Calculated properties

crystal & system & functional & remark & energy of reaction for ligand uptake [eV] \\
\hline
α-AlF$_3$(01-12) at its fivefold-coordinated site & reaction Al(NH2)2* + F* + NH3(g) → Al(NH2)3* + HF(g) at a top Al atom (originally bonded to 5 F), 1.92 nm² cell & rev-vdW-DF2//r2SCAN+rVV10 & not checked against measurements; a state may be metastable & 1.41 \\
β-ZrF$_4$(100) carrying one extra ZrF$_4$ formula unit & reaction Zr* + F* + Ga(NMe2)3(g) → Zr(NMe2)* + GaF(NMe2)2(g) at the added Zr atom (originally bonded to 6 F), 1.54 nm² cell & ωB97M-V//r2SCAN+rVV10 & not checked against measurements & 0.08 \\
fluorinated (111) surface of cubic bixbyite Y$_2$O$_3$, 3.1 F atoms/nm² & reaction Y* + F* + Hacac(g) → Y(acac)* + HF(g) at a top Y atom (originally bonded to 3 O and 3 F), 1.94 nm² cell & HSE06-D3(BJ)//r2SCAN+rVV10 & not checked against measurements; a state may be metastable & 0.11 \\
non-crystalline HfO$_2$ with 6.7 F atoms per square nanometre & reaction Hf(CO)* + CO(g) → Hf(CO)2* at a top Hf atom (originally bonded to 5 F and 1 O), 1.19 nm² cell & RPBE//r2SCAN+rVV10 & not checked against measurements; a state may be metastable; one patch of a glass that a learned potential made; the surface is metastable, as it has a lower form & 0.36 \\
MnCl$_2$(10-14) & reaction Mn* + PMe3(g) → Mn(PMe3)* at a top Mn atom (originally bonded to 5 Cl), 1.58 nm² cell & r2SCAN+rVV10 & not checked against measurements & -1.26 \\
clean α-Al$_2$O$_3$(0001) & reaction AlCl3* + CO(g) → AlCl3(CO)* at a top Al atom (originally bonded to 3 O), 1.37 nm² cell & r2SCAN+rVV10 & not checked against measurements; a state may be metastable & 2.21 \\
SrF$_2$(111) & reaction Sr* + F* + Sn(acac)2(g) → Sr(acac)* + SnF(acac)(g) at a top Sr atom (originally bonded to 7 F), 1.29 nm² cell & r2SCAN+rVV10 & not checked against measurements & 0.18 \\
InF$_3$(01-12) & reaction In(OCH3)* + F* + Si(CH3)3(OCH3)(g) → In(OCH3)2* + SiF(CH3)3(g) at a top In atom (originally bonded to 6 F), 1.17 nm² cell & RPBE//r2SCAN+rVV10 & not checked against measurements & -0.10 \\
fluorinated wurtzite ZnO (10-10) surface with an F coverage of 11.9 nm⁻² & reaction Zn* + en(g) → Zn(en)* (en = ethylenediamine) at a top Zn atom (originally bonded to 4 F and 1 O), 1.34 nm² cell & r2SCAN+rVV10 & not checked against measurements; the surface is metastable, as it has a lower form & -2.26 \\
CaF$_2$(111) & reaction Ca* + F* + HCl(g) → CaCl* + HF(g) at a top Ca atom (originally bonded to 7 F), 1.52 nm² cell & HSE06-D3(BJ)//r2SCAN+rVV10 & not checked against measurements & -0.33 \\
amorphous AlOF & reaction AlH2* + F* + H2(g) → AlH3* + HF(g) at a top Al atom (originally bonded to 4 F and 2 O), in a rebuilt form of the surface, 1.39 nm² cell & r2SCAN+rVV10 & not checked against measurements; a state may be metastable; one site of one small amorphous model & 3.54 \\
GaF$_3$(01-12) slab at its fivefold-coordinated site & reaction Ga(OCH3)2* + F* + Si(CH3)3(OCH3)(g) → Ga(OCH3)3* + SiF(CH3)3(g) at a top Ga atom (originally bonded to 5 F), 2.01 nm² cell & ωB97M-V//r2SCAN+rVV10 & not checked against measurements; a state may be metastable & -0.01 \\
β-ZrF$_4$(100) carrying one extra ZrF$_4$ formula unit & reaction Zr(CH3)3* + F* + Al(CH3)3(g) → Zr(CH3)4* + AlF(CH3)2(g) at the added Zr atom (originally bonded to 6 F), 1.54 nm² cell & HSE06-D3(BJ)//r2SCAN+rVV10 & not checked against measurements & 0.72 \\
HfF$_4$ in the amorphous phase & reaction Hf* + F* + H2(g) → HfH* + HF(g) at a top Hf atom (originally bonded to 6 F), 1.39 nm² cell & RPBE//r2SCAN+rVV10 & not checked against measurements; one site of one small amorphous model & 2.13 \\
ScF$_3$(100) surface at a six-coordinate site & reaction ScCl* + F* + SiCl4(g) → ScCl2* + SiFCl3(g) at a top Sc atom (originally bonded to 6 F), 1.62 nm² cell & RPBE//r2SCAN+rVV10 & not checked against measurements & 0.15 \\
fluorinated β-Ga2O3(010), with 11.6 F per nm² & reaction Ga(SCH3)* + F* + CH3SH(g) → Ga(SCH3)2* + HF(g) at a top Ga atom (originally bonded to 3 F and 2 O), 1.37 nm² cell & ωB97M-V//r2SCAN+rVV10 & not checked against measurements; a state may be metastable; the surface is metastable, as it has a lower form & -0.13 \\